## hydrogen replacing one silicon atom 0.5 Å beneath the C54-phase TiSi2(131) surface terminated by silicon and titanium, axes a < b < c, H sits at the side of the vacancy, whose formation is included
BEEF-vdW on rescaled rev-vdW-DF2 geometries results
remark: the same calculation in rev-vdW-DF2 missed its lab check on pure metals
ΔE_sub for H replacing Si, gas-phase ½ H2 and solid Si references: 1.34 eV
segregation energy relative to the equivalent site 4.6 Å below the surface (negative if this site is favored): -1.02 eV

## one H-for-Al substitution 5.7 Å deep in NiAl(100) with Al termination, H at the side of the vacancy, vacancy formation included
RPBE on rescaled rev-vdW-DF2 geometries results
remark: the same calculation in rev-vdW-DF2 missed its lab check on pure metals; the clean slab may be magnetic
ΔE_sub for H replacing Al, gas-phase ½ H2 and solid Al references: 2.63 eV

## one gallium atom incorporated substitutionally on the silicon sublattice of tetragonal MoSi2 at 2.3 Å below the Mo/Si-terminated (110) surface
r2SCAN+rVV10 on rescaled rev-vdW-DF2 geometries results
remark: the same calculation in rev-vdW-DF2 missed its lab check on pure metals
substitution energy E_sub with GaH3 gas minus 3/2 H2 as the Ga reservoir and solid Si as the Si reservoir: -0.85 eV
segregation energy relative to the equivalent site 4.5 Å below the surface (negative if this site is favored): 0.11 eV

## one Rh atom filling a monovacancy 0.7 Å beneath the Ru(10-10) surface
r2SCAN+rVV10 on rescaled rev-vdW-DF2 geometries results
remark: the same calculation in rev-vdW-DF2 missed its lab check on pure metals
formation energy of substitutional Rh on the Ru site (referenced to the elemental solids): -0.14 eV
segregation energy relative to the equivalent site 4.6 Å below the surface (negative if this site is favored): -0.08 eV